DFT results

compound & symmetry & case & theory & remark & result \\
\hline
Al4SiC4 & Pnma, No. 62 & temperature: 300, grain: 20 & r²SCAN+rVV10 & - & κ_L (avg., isotopically pure, 300 K, r2SCAN-BTE) 19.64 W/(m·K); τ_4ph⁻¹/τ_tot⁻¹ for heat-carrying modes (r2SCAN-BTE, T = 300 K) 5.0 %; κ-weighted median phonon MFP (r2SCAN, BTE, 300 K) 66.6 nm \\
Ho2Tm2Ir3 & R-3m, No. 166 & - & r2SCAN & - & bulk modulus 116 GPa \\
PtSeS & P3m1, No. 156 & - & r²SCAN+D4 & - & κ_lat along the highest-conductivity axis (T = 300 K, r2SCAN+rVV10) 85.8 W/(m·K) \\
Zr3In & Pm-3m & - & linear response in r²SCAN & - & dimensionless e-ph coupling constant 0.42 \\
Mg4TiN4 & Cmcm, No. 63 & temperature: 300 & r2SCAN & - & lattice thermal conductivity along the c axis at 300 K (BTE, r2SCAN) 15.30 W/(m·K) \\
Y6IrO12 & R-3, No. 148 & - & Boltzmann equation in r²SCAN & - & proportion of κ_L due to wave-like phonon tunnelling at 300 K (Boltzmann equation, r2SCAN) 8.21 %; average frequency-normalised phonon linewidth at 300 K (Boltzmann transport, r2SCAN) 2.05 % \\
InGaTe & P3m1, No. 156 & - & r²SCAN+rVV10 & - & atomic volume 27 Å³/atom \\
Hf3Al2 & P42/mnm & (110) surface & r2SCAN & - & surface formation energy 2.1 J/m2 \\
chalcopyrite ZnSnAs2 & I-42d & - & strained cells' levels (r²SCAN, without spin-orbit coupling) & - & conduction-band deformation potential 6.9 eV \\
Mg2CoCr3S8 & R-3m, No. 166 & - & r2SCAN & - & atomic volume 18 Å³/atom \\
Ti2InC MAX phase & - & - & PBEsol & - & phonon-limited electrical resistivity at 300 K in the lowest-resistivity direction 8.35 micro-ohm cm; maximum-to-minimum directional resistivity ratio 4.71; phonon-limited electrical resistivity at 77 K from the Ziman formula 1.01 micro-ohm cm; phonon-limited (1/ρ)(dρ/dT) at T = 300 K 0.430 % per K; electron mean free time in the Drude model at 300 K 34.4 fs; PBEsol plasma energy 3.55 eV \\
Cu2GaTe3 & Cc, No. 9 & - & Boltzmann equation in r²SCAN & without scattering by electrons; metallic, and in good metals electrons carry most of the heat; the lattice part leaves out scattering by electrons, so may be too high & ratio of κ_L in the most conductive direction to that in the least conductive at 300 K (Boltzmann transport, r²SCAN) 1.08; lowest directional κ_L at 300 K (r2SCAN) 13.46 W/(m·K); BTE-calculated mean phonon thermal conductivity κ_ph at 300 K using the r²SCAN functional 13.82 W/(m·K) \\